first TS of aqueous Sn-O scission in SnF3-OSn(OH)3 (SnO2 cluster model) by H2O2, its O-O bond preserved, 3 further explicit waters, etchant at 1 mol/L, a path on which the metal first binds the new group; at this point: Sn-O forms; ωB97M-V/SMD//B3LYP-D4; Wiberg index of the scissile Sn–O bond to the leaving group: 0.70; charge of the central Sn in Knizia's intrinsic atomic orbital scheme: 2.05 e; IAO charge on the leaving O: -1.03 e; WBI of the forming Sn–O bond: 0.07